DFT results

r2SCAN predicts that BaLaAgSi3 (No. 69) has a mean Bader charge on barium atoms of 1.21 e, a mean Bader charge on lanthanum atoms of 1.47 e, a mean Bader charge on silver atoms of -0.59 e and a mean Bader charge on silicon atoms of -0.70 e.

r2SCAN gives Li2AgZnF8 (Cmmm) a mean Bader charge on lithium atoms of 0.92 e, a mean Bader charge on silver atoms of 1.73 e, a mean Bader charge on zinc atoms of 1.59 e and a mean Bader charge on fluorine atoms of -0.65 e.